Computed values

Q: What does DFT (r2SCAN) give for a neutral Hf vacancy (site 2 of 2) in Hf3ZrO8 (space group I-42m) (48-atom cell)?
A: The average nearest-neighbor outward relaxation at the defect site is 0.038 Å and the greatest distance moved by any host atom is 0.215 Å.

Q: What does PBE+D3(BJ) give for neutral Ga on the Te site (Ga_Te) (site 1 of 2) in ordered GaTe₀.₅Se₀.₂₅S₀.₂₅ (space group P3m1) (32-atom simulation cell)?
A: The average nearest-neighbor outward relaxation at the defect site is -0.179 Å and the greatest distance moved by any host atom is 0.180 Å.

Q: What does PBE+D3(BJ) give for a neutral Se vacancy (site 4 of 4) in TaSSe (space group P3m1) (36-atom cell)?
A: The average nearest-neighbor outward relaxation at the defect site is 0.204 Å and the greatest distance moved by any host atom is 0.626 Å.

Task: estimate the PBE+D3(BJ) result for the neutral S vacancy (V_S) (site 2 of 3) in S₃SeSnTi (space group P3m1) (24-atom simulation cell).
Answer: average nearest-neighbor outward relaxation at the defect site -0.028 Å and greatest distance moved by any host atom 0.690 Å

Q: What does DFT (PBEsol) give for the neutral Sb vacancy (V_Sb) in MgO₆Sb₂ (space group P4₂/mnm) (36-atom simulation cell)?
A: The average nearest-neighbor outward relaxation at the defect site is 0.077 Å and the greatest distance moved by any host atom is 0.108 Å.

Task: estimate the DFT (PBEsol) result for the neutral Cd vacancy (V_Cd) in cubic CdF₃Rb (space group Pm3̄m) (40-atom simulation cell).
Answer: average nearest-neighbor outward relaxation at the defect site 0.136 Å and greatest distance moved by any host atom 0.252 Å

Task: estimate the DFT (PBEsol) result for the neutral Cd vacancy (V_Cd) (site 4 of 5) in Cd₅HgS₆ (space group P3m1) (36-atom simulation cell).
Answer: average nearest-neighbor outward relaxation at the defect site -0.134 Å and greatest distance moved by any host atom 0.222 Å

Task: estimate the DFT (r2SCAN) result for neutral Ag on the Cu site (Ag_Cu) in AgCu₃O₂ (space group R3̄m) (24-atom simulation cell).
Answer: average nearest-neighbor outward relaxation at the defect site 0.243 Å and greatest distance moved by any host atom 0.243 Å

Task: estimate the DFT (PBE) result for neutral Pd on the Co site (Pd_Co) in delafossite CoO₂Pd (28-atom simulation cell).
Answer: average nearest-neighbor outward relaxation at the defect site 0.102 Å and greatest distance moved by any host atom 0.103 Å

Q: What does DFT (PBE) give for the neutral Mn vacancy (V_Mn) in spinel MnSc₂Se₄ (28-atom simulation cell)?
A: The average nearest-neighbor outward relaxation at the defect site is 0.011 Å and the greatest distance moved by any host atom is 0.104 Å.

Q: What does DFT (LDA) give for the neutral Al vacancy (V_Al) in ordered Al₀.₇₅In₀.₂₅N (space group Pm3̄m) (32-atom simulation cell)?
A: The average nearest-neighbor outward relaxation at the defect site is 0.181 Å and the greatest distance moved by any host atom is 0.197 Å.

Task: estimate the DFT (PBE) result for neutral Si on the Ir site (Si_Ir) in IrPtSi₂ (space group P2₁/m) (32-atom simulation cell).
Answer: average nearest-neighbor outward relaxation at the defect site 0.000 Å and greatest distance moved by any host atom 0.207 Å

Task: estimate the DFT (PBEsol) result for a neutral Ca-on-Ir antisite in SrCaIr3O8 (space group R3m) (26-atom cell).
Answer: average nearest-neighbor outward relaxation at the defect site 0.239 Å and greatest distance moved by any host atom 0.272 Å

Q: What does DFT (PBEsol) give for neutral S on the Se site (S_Se) in ordered Cd₀.₅Zn₀.₅S₀.₅Se₀.₅ (space group Pmc2₁) (32-atom simulation cell)?
A: The average nearest-neighbor outward relaxation at the defect site is -0.090 Å and the greatest distance moved by any host atom is 0.104 Å.

Task: estimate the DFT (PBE) result for the neutral Fe vacancy (V_Fe) in Fe₂S₃ (space group R3̄c) (30-atom simulation cell) (remark: doubtful).
Answer: average nearest-neighbor outward relaxation at the defect site 0.000 Å and greatest distance moved by any host atom 0.071 Å

Q: What does DFT (r2SCAN) give for a neutral Ca-on-Ge antisite in Ca2Pd3Ge (space group R-3m) (24-atom cell)?
A: The average nearest-neighbor outward relaxation at the defect site is 0.105 Å and the greatest distance moved by any host atom is 0.119 Å.

Q: What does DFT (PBE) give for a neutral Li vacancy in Na2Li2Ba3SrH12 (space group P-4m2) (40-atom cell)?
A: The average nearest-neighbor outward relaxation at the defect site is 0.076 Å and the greatest distance moved by any host atom is 0.388 Å.

Task: estimate the DFT (PBEsol) result for neutral Ga on the Al site (Ga_Al) (site 1 of 2) in Al₅GaN₆ (space group P31m) (36-atom simulation cell).
Answer: average nearest-neighbor outward relaxation at the defect site 0.045 Å and greatest distance moved by any host atom 0.054 Å

Q: What does DFT (PBEsol) give for neutral In on the As site (In_As) (site 3 of 3) in ordered InP₀.₄As₀.₆ (space group Cm) (30-atom simulation cell)?
A: The average nearest-neighbor outward relaxation at the defect site is 0.115 Å and the greatest distance moved by any host atom is 0.236 Å.

Task: estimate the PBE+D3(BJ) result for the neutral Mo vacancy (V_Mo) in ordered W₀.₇₅Mo₀.₂₅S₂ (space group P6̄m2) (48-atom simulation cell).
Answer: average nearest-neighbor outward relaxation at the defect site -0.016 Å and greatest distance moved by any host atom 0.028 Å

Task: estimate the DFT (PBEsol) result for the neutral Hg vacancy (V_Hg) in ordered Cd₀.₅Hg₀.₅S₀.₅Te₀.₅ (space group R3m) (28-atom simulation cell).
Answer: average nearest-neighbor outward relaxation at the defect site -0.059 Å and greatest distance moved by any host atom 0.316 Å

Q: What does DFT (PBEsol) give for neutral La on the Al site (La_Al) in rhombohedral AlLaO₃ (space group R3̄c) (40-atom simulation cell)?
A: The average nearest-neighbor outward relaxation at the defect site is 0.263 Å and the greatest distance moved by any host atom is 0.398 Å.

Task: estimate the DFT (PBE) result for the neutral N vacancy (V_N) in NNb (space group Amm2) (biaxial ε_∥ = -0.75% on (112̄0), 32 atoms/cell).
Answer: average nearest-neighbor outward relaxation at the defect site 0.010 Å and greatest distance moved by any host atom 0.016 Å

Q: What does DFT (r2SCAN) give for a neutral Be vacancy in KBe2BO3F2 (space group R32) (36-atom cell)?
A: The average nearest-neighbor outward relaxation at the defect site is 0.095 Å and the greatest distance moved by any host atom is 0.361 Å.